First-principles data

Q: What does r2SCAN give for the coincidence interface of Al-terminated θ-CuAl2(001) with Ti(0001) (matched at 3:15 surface cells, rotated by 15°, Ti strained by 0.1% and -3.6%) (remark: an idealized interface; the partner is strained, as a thick film wouldn't be; the partner has distorted; the interface was relaxed in a higher electronic state)?
A: The shortest Al-Ti distance across the interface is 2.63 Å and the shortest Cu-Ti distance across the interface is 2.80 Å.